First-principles data

With r²SCAN, we obtain for H_i at the 30° Ga-core Shockley partial in gallium antimonide (No. 216) (Burgers vector 1/6⟨112⟩, line along ⟨110⟩, glide plane (111), core structure: glide set, with its core atoms paired along the line, one defect per 17.3 Å of line) a shortest interatomic distance from H in the bulk crystal (charge state +1) of 1.77 Å and a Lowdin charge of H, bulk defect in charge state +1 of -0.09 e.